The reaction N-H* + HfCp(NMe2)3 → N-Hf(C5H5)(NMe2)2* + HNMe2 (HfCp(NMe2)3 = (cyclopentadienyl)tris(dimethylamido)hafnium) at a full inhibitor layer of butylamine (bound by BuNH2 → C4H11N*; 1.7 per nm²) on a-Si₃N₄ with 4.3 NH₂/nm² and 4.3 NH/nm² (1.16 nm² surface unit cell) was studied in rev-vdW-DF2//r²SCAN+rVV10 (remark: not checked against measurements; its edge-sharing tetrahedra may be unusually reactive; one patch of a glass that a learned potential made; the separated products may be too high; the slab has a lower form), where its reaction energy (from the separated reactants to the separated products) equals -0.47 eV. WS₂ (4 layers, stacking AbA/BaB/AbA/BaB) (stacking listed bottom to top, anions in uppercase) was studied in DFT (LDA) (remark: not checked against measurements), where its valence band maximum relative to the vacuum above equals -5.326 eV and its conduction band minimum relative to the vacuum above equals -4.339 eV. Within r²SCAN+rVV10, calcium- and hafnium-codoped wurtzite Al₀.₇₅Sc₀.₂₅N, with 4.17% and 4.17% of cation sites occupied, respectively (single-domain, fully relaxed Al₃₂Sc₁₂Hf₂Ca₂N₄₈ supercell, one special quasi-random structure) is found to have a clamped-ion piezoelectric constant e33 of -0.50 C/m², an internal-strain part of the piezoelectric constant e33 of 2.79 C/m² and a clamped-ion elastic constant C33 of 371 GPa. Within transition-state theory on optB88-vdW//r²SCAN+rVV10, the reaction MoO2Br2 → MoO2Br* + Br* at a full inhibitor layer of bis(dimethylamino)dimethylsilane (bound by SiMe2(NMe2)2 → SiC6H17N2* + ½ H2; 2.0 per nm²), less one molecule per cell, on bare Mo(110) (1.54 nm² cell, gas at 10 Pa) (remark: not checked against measurements; an unconfirmed saddle; with estimated vibrations) is found to have a Arrhenius activation energy of the reaction from the adsorbed state (400 °C) of 0.49 eV, a log10 of the rate constant of the reaction from the adsorbed state in s⁻¹ (400 °C) of 9.6 and a log10 of the forward rate per site in s⁻¹, ignoring the reverse reaction (400 °C) of 4.1. Within r²SCAN+rVV10, a gain peak (mostly the antisymmetric stretch of H bonded to Ge and Si) in the infrared difference spectrum (after less before, reacting groups only, field normal to the surface, 20 cm-1 line width) of the step Ge2H6(g) → Ge2H5* + H* (at neighbouring atoms of two dimers in one row (bare Si and bare Si)) on clean Si(001)-2×1 (2.4 nm² cell) (remark: not checked against measurements; this method's intensities are noisy on Si and Ge, and weak ones by twofold or more; the product may have lower forms) is found to have an infrared intensity gained (per cell, as that of one line of the same height) of 210 km/mol. the reaction SiH3F* → SiH3* + F* on Si-terminated tetragonal MoSi2(112) was studied in rev-vdW-DF2, where its F-Si distance in the transition state (breaking bond) equals 1.85 Å, its magnitude of the transition state's imaginary frequency (rigid slab) equals 237 cm-1, its net Bader charge on the adsorbate in the transition state equals -0.32 e and its zero-point correction to the forward barrier equals -0.03 eV. An In atom (neighbours O at 2.10, 2.11, 2.12, 2.18 and 2.37 Å; nearest metal Zn at 3.05 Å; 5.3 Å from the defect) at an O vacancy (charge +1; the missing O was bonded to 3 In and 1 Zn; nearest metals In at 1.6 Å, In at 2.0 Å, In at 2.8 Å, Zn at 2.8 Å and Zn at 3.3 Å) in InGaZnO₄ in a low-density amorphous state at 5.24 g/cm³ was studied in HSE06 on r²SCAN geometries (remark: not checked against measurements; a learned potential made the glass; this method's Ga and In couplings were 30 to 70% too small in two measured radicals; the isotropic part lacks core polarization; this form is never the stable one in HSE06), where its isotropic ¹¹⁵In hyperfine coupling equals 50.4 MHz, its principal ¹¹⁵In hyperfine value (smallest in size) equals 46.7 MHz, its principal ¹¹⁵In hyperfine value (middle in size) equals 47.0 MHz and its principal ¹¹⁵In hyperfine value (largest in size) equals 57.6 MHz. Within scalar-relativistic MP2, an isolated O⁰–Kr⁰ atom pair (lowest-energy state found, with respect to the isolated atoms) (remark: not checked against measurements) is found to have an interaction energy (1.6 Å apart) of 1.729 eV, an interaction energy (1.8 Å apart) of 1.327 eV, an interaction energy (2 Å apart) of 1.419 eV, an interaction energy (2.2 Å apart) of 0.711 eV, an interaction energy (2.4 Å apart) of 0.332 eV and an interaction energy (2.6 Å apart) of 0.141 eV. The etch step (*O)2Si(CH3)2 + HCl(g) → (*O)SiCl(CH3)2 + *OH (HCl breaking the Si-O back bond) on amorphous SiO2 with 4.1 Si-CH3 per nm² (at the Si that starts bonded to O at 1.64, O at 1.65, C at 1.84 and C at 1.85 Å, whose 1.65 Å bond breaks, 1.45 nm² cell) was studied in transition-state theory on HSE06-D3(BJ)//r²SCAN+rVV10 with a ωB97M-V cluster correction (remark: r2SCAN+rVV10 missed its lab check on barriers; may include the release of crowding strain; one patch of a glass that a learned potential made; one site of one small amorphous model), where its log10 of the rate of crossing the barrier in s⁻¹ (from the gas at 1 Torr, per free site, 25 °C) equals -18.4, its log10 of the rate of crossing the barrier in s⁻¹ (from the gas at 1 Torr, per free site, 250 °C) equals -9.5, its log10 of the rate of crossing the barrier in s⁻¹ (from the gas at 1 Torr, per free site, 600 °C) equals -4.6, its log10 of the rate constant of crossing the barrier in s⁻¹ (from the adsorbed state, 25 °C) equals -13.7, its log10 of the rate constant of crossing the barrier in s⁻¹ (from the adsorbed state, 250 °C) equals -2.9 and its log10 of the rate constant of crossing the barrier in s⁻¹ (from the adsorbed state, 600 °C) equals 2.8. Within HSE06+rVV10 on r²SCAN+rVV10 geometries, one Li atom on free-standing graphene with a six-atom hole (one ring) whose 6 rim atoms each carry one H (remark: the same calculation in r2SCAN+rVV10 missed its lab check) is found to have an energy relative to the free atom (at the transition state for passing through) of 0.18 eV and an energy relative to an adatom on the pristine sheet (at the transition state for passing through) of 1.50 eV. Within ωB97M-V//ωB97X-D3(BJ), the gas-phase protolysis Zn(CH3)2 + HCOOH → Zn(HCOO)(CH3) + CH4 (remark: this method missed its lab check on activation energies) is found to have an activation enthalpy at 298 K (from separated reactants, singlet path) of 3.5 kJ/mol. Within LAK + Boltzmann transport with a constant mean free path, La7 Ni16 [I4̄2m, tetragonal] (r²SCAN geometry) (remark: the same calculation in r2SCAN missed its lab check) is found to have an ordinary weak-field Hall coefficient at 295 K (negative if electron-like) (field along a) of 4.45 ×10⁻¹⁰ m³/C, an ordinary weak-field Hall coefficient at 295 K (negative if electron-like) (field along c) of 5.24 ×10⁻¹⁰ m³/C and an ordinary weak-field Hall coefficient at 295 K (negative if electron-like) (averaged over directions) of 4.72 ×10⁻¹⁰ m³/C. Within DFT-HSE06, interstitial O near the a-HfO₂/a-SiO₂ interface (1.8 Å into the amorphous HfO2 from interface 2, bonded to 4 Hf at charge +2, bonded to 2 Hf + 1 Si at charge -2) (remark: one site in one model; the defect moves or rebonds away from this site) is found to have a net spin moment (charge state +2) of 0.00 μB, a length of the O atom's shortest bond, to Hf (charge state +2) of 2.127 Å and an intrinsic atomic orbital (IAO) charge of the O atom (charge state +2) of -0.85 e. Within harmonic transition-state theory on RPBE//rev-vdW-DF2, the reaction dmpd* + O* → CH3C(CH2)CHC(CH2)CH2* + OH* on Ru(10-15) (dmpd: 2,4-dimethylpentadienyl) is found to have a log10 of the forward rate constant in s⁻¹ (200 °C, per site at unit coverages) of -7.5, a log10 of the forward rate constant in s⁻¹ (300 °C, per site at unit coverages) of -4.0, a log10 of the forward rate constant in s⁻¹ (400 °C, per site at unit coverages) of -1.5 and a log10 of the backward rate constant in s⁻¹ (300 °C, per site at unit coverages) of -1.0. Within harmonic transition-state theory on optB88-vdW//rev-vdW-DF2, the reaction Al(CH3)3Cl* + TiCpCl2* → Ti(CH3)CpCl2* + Al(CH3)2Cl* on Al-terminated γ-TiAl(110) (remark: the same calculation in rev-vdW-DF2 missed its lab check on barriers; a lower minimum lies just before the saddle; only an estimate, as no saddle converged) is found to have a log10 of the forward rate constant in s⁻¹ (200 °C, per site at unit coverages) of -0.3, a log10 of the forward rate constant in s⁻¹ (300 °C, per site at unit coverages) of 2.3 and a log10 of the forward rate constant in s⁻¹ (400 °C, per site at unit coverages) of 4.1. The reaction O-H* + Ti(OiPr)4 → O-Ti(OiPr)3* + iPrOH (first ligand exchange) on hydroxylated monoclinic HfO₂(1̄11) with 2.3 terminal and 2.3 bridging OH/nm² (surface cell area 1.31 nm²) was studied in r²SCAN+rVV10 (remark: this method missed its lab check on barriers; includes a rearrangement after desorption), where its overall barrier (largest rise from any state to a later one, desorption included) equals 0.73 eV. CH₂C(O)O* → CH₂* + CO₂* on Co(0001) was studied in RPBE//rev-vdW-DF2 (remark: not checked against measurements), where its reaction energy (each species adsorbed separately) equals -0.37 eV. Within transition-state theory on rev-vdW-DF2//r²SCAN+rVV10 (no better than guessing on published processes), the initial uptake of (cyclopentadienyl)tris(dimethylamido)hafnium with no inhibitor on clean TiN(100) vs. a-SiO₂ with 4.1 OH/nm² (precursor pressure at the surface 10 Pa) (remark: this method missed its lab check on sticking probabilities; first steps on ideal surfaces, not a film's selectivity; one patch of a glass that a learned potential made; the slab has a lower form; this approach missed its lab check on selectivity; uptake on TiN(100) may be too high) is found to have a log10 of the uptake rate on TiN(100) over that on SiO2 (150 °C) of -2.9. InCl₂⁻ formation through loss of neutral NSi₂H₆ in DEA to gaseous InCl₂(NSi₂H₆) was studied in B2GP-PLYP-D3(BJ)//ωB97X-D3(BJ) (remark: not checked against measurements), where its thermochemical threshold energy at 0 K equals -0.01 eV. Within transition-state theory on HSE06-D3(BJ)//r²SCAN+rVV10, the reaction [C2H5O]* + Ru(tmm)(CO)3 → [C2H5O]Ru(tmm)(CO)2* + CO (Ru(tmm)(CO)3 = tricarbonyl(trimethylenemethane)ruthenium) at a full inhibitor layer of ethanol (bound by EtOH + OH* → C2H5O* + H2O; 4.7 per nm²) on OH-terminated amorphous Ta₂O₅ (4.7 OH nm⁻²) (surface cell area 1.27 nm², p = 10 Pa) (remark: not checked against measurements; from a constrained structure, not a true saddle; one patch of a glass that a learned potential made; the slab has a lower form; the true top may be higher; with estimated vibrations) is found to have a Arrhenius activation energy of the reaction from the adsorbed state (250 °C) of 2.23 eV, a log10 of the rate constant of the reaction from the adsorbed state in s⁻¹ (250 °C) of -8.7 and a log10 of the reaction probability per collision (250 °C) of -22.1. As2 Cu5 [Ibam, orthorhombic] (structure optimized with r2SCAN, axes chosen so that b > a > c) was studied in r²SCAN + SOC + Boltzmann transport with a constant relaxation time (remark: the same calculation in r2SCAN missed its lab check on Hall coefficients for a constant mean free path), where its ordinary weak-field Hall coefficient at 295 K (negative if electron-like) (field along a) equals 0.783 ×10⁻¹⁰ m³/C, its ordinary weak-field Hall coefficient at 295 K (negative if electron-like) (field along b) equals 0.752 ×10⁻¹⁰ m³/C, its ordinary weak-field Hall coefficient at 295 K (negative if electron-like) (field along c) equals 1.22 ×10⁻¹⁰ m³/C and its ordinary weak-field Hall coefficient at 295 K (negative if electron-like) (averaged over directions) equals 0.920 ×10⁻¹⁰ m³/C. Within scalar-relativistic r²SCAN, an isolated pair of neutral V and As atoms (lowest electronic state found, relative to the separate atoms) (remark: not checked against measurements; r2SCAN's free V atom has a configuration that isn't the lowest in CCSD(T)) is found to have an interaction energy (0.9 Å apart) of 167.5 eV, an interaction energy (1 Å apart) of 106.0 eV, an interaction energy (1.1 Å apart) of 66.87 eV, an interaction energy (1.2 Å apart) of 41.66 eV, an interaction energy (1.3 Å apart) of 25.90 eV and an interaction energy (1.4 Å apart) of 15.92 eV. The reaction [C4H9S]* + Ru(tmm)(CO)3 → [C4H9S]Ru(tmm)(CO)2* + CO (Ru(tmm)(CO)3 = tricarbonyl(trimethylenemethane)ruthenium) at a full inhibitor layer of butanethiol (bound by BuSH + OH* → C4H9S* + H2O; 3.0 per nm²), less one molecule per cell, on hydroxylated m-ZrO₂(1̄11) with 4.5 × 10¹⁴ bridging OH/cm² (surface cell area 1.33 nm², p = 10 Pa) was studied in transition-state theory on ωB97M-V//r²SCAN+rVV10 (remark: not checked against measurements; an unconfirmed saddle; with estimated vibrations), where its Arrhenius activation energy of the reaction from the adsorbed state (250 °C) equals 1.67 eV, its log10 of the rate constant of the reaction from the adsorbed state in s⁻¹ (250 °C) equals -3.0, its log10 of the reverse rate constant in s⁻¹ (250 °C) equals 3.7 and its log10 of the reaction probability per collision (250 °C) equals -11.2. Within rev-vdW-DF2 on r²SCAN+rVV10 geometries, one HF molecule in silicon oxycarbide (amorphous, 9 at% C, 0 at% H, model formula Si₄₂C₁₀O₆₄) (remark: not checked against measurements; the glass is a bond-switching model; for the intact gas, which may also react with the glass) is found to have a solution energy at the lowest site (from the free gas, negative if bound, median over 5 cells) of -0.49 eV. Within ωB97M-V/SMD//B3LYP-D4, aqueous Si(CH(CH3)2)(OH)2-OSiH3 (dash indicates the target bond, before onset of attack) is found to have a Si-O Wiberg bond order (bond to the leaving group) of 0.71, an intrinsic atomic orbital charge on the central Si of 1.84 e, an intrinsic atomic orbital charge on the leaving O of -1.02 e, a HOMO energy of -10.158 eV and a LUMO energy (may be a diffuse state) of 0.814 eV. gaseous SiF4(NHMe2) (name: (dimethylamine)tetrafluorosilicon) was studied in ωB97M-V without VV10//ωB97X-D3(BJ), where its dipole moment equals 6.27 D. Within r²SCAN on HSE06 geometries, Fe on Ga's site next to a vacancy of N in wurtzite GaN [P63mc] (charge +2, spin 2, about Cs symmetry, nucleus: Fe with 3 N at 1.93 Å, part of the defect and with the most spin) is found to have a net spin on the atom (in its Voronoi cell) of 3.670 electrons. Within ωB97M-V/SMD//B3LYP-D4, the intermediate in the aqueous cleavage of the Si-O bond of Si(OH)3-OHf(OH)3 (a cluster model of a silicate of Hf) by water (3 further explicit waters, in pure water, associative path; at this point: adduct) is found to have a Si-O Wiberg bond order (bond to the leaving group) of 0.43, an intrinsic atomic orbital charge on the central Si of 1.87 e and an intrinsic atomic orbital charge on the leaving O of -0.83 e. gaseous Ba(dmae)2 (dmae: 2-dimethylaminoethoxo) was studied in PBE0-D3(BJ), where its Ba-O distance (centre to ligand) equals 2.341 Å, its Ba-N distance (centre to ligand) equals 2.878 Å, its intrinsic atomic orbital charge on the central Ba equals 1.88 e and its Bader charge on the central Ba equals 1.55 e. an extra Mg atom in hydrogenated amorphous silicon nitride (SiN:H) with 20% H (charge 0, mean over cells) was studied in DFT-r2SCAN (remark: the glass is a bond-switching model; the guest binds to a flaw of the glass in some cells), where its Bader charge of Mg (at the start of migration) equals 1.73 e, its net spin moment (at the start of migration) equals 0 μB, its distance from Mg to its nearest atom (at the start of migration) equals 1.97 Å and its strain energy of the glass (at the start of migration) equals 5.27 eV. A Cl atom (bonded to 3 Cu of the surface) of the adsorbed product of the step HfCl4 → HfCl3* + Cl* on bare Cu(111) (coverage 1.14 per nm²) was studied in r²SCAN+rVV10 (remark: the product may have lower forms), where its shortest bond length Cl-Cu (to the surface) equals 2.35 Å, its longest bond length Cl-Cu (to the surface) equals 2.36 Å and its height above the adsorbate-free surface's top heavy atom equals 1.9 Å. The reaction Al-O + CH3OH → Al-OCH3 + H-O of one molecule with one Al-O bond in amorphous Al2O3 (at one 2.08 Å bond picked for a low transition state, with the attacked Al bonded to 5 O, and the leaving O to 3 Al at angles of 88° and 125° to the bond) was studied in rev-vdW-DF2 on r²SCAN+rVV10 geometries (remark: not checked against measurements; a learned potential made the glass; other bonds change too; the search is unsure in glasses with a metal), where its energy of the molecule beside the bond before it reacts (relative to the free gas and the empty glass) equals 1.37 eV.